DFT results

Al6CuRu5 in Immm, #71 / r²SCAN / unscreened Drude ħω_p: 4.16 eV / lowest principal unscreened plasma frequency: 3.20 eV / energy of the lowest-lying plasmon: 23.50 eV / solar absorptance α_s (opaque): 44 % / daylight transmittance of a 10 nm film: 33 % / hyperbolic spectral bandwidth Δ(ħω): 0.00 eV